Crystal & Case & Theory & Remark & Transition level above valence band (0/-1) [eV] & Transition level below conduction band (0/-1) [eV] \\
\hline
alpha-gallium(III) nitride & defect pair of a vacancy on the Ga sublattice and a Zn atom occupying a Ga lattice site, N↑ − N↓ equivalent to 2 μB at q = 0 and 3 μB at q = -1, higher-lying local minimum at q = 0 & HSE06 & the same atoms are lower as another defect; may be a broken-symmetry spin state; the spin is unsure & 1.07 & 2.14 \\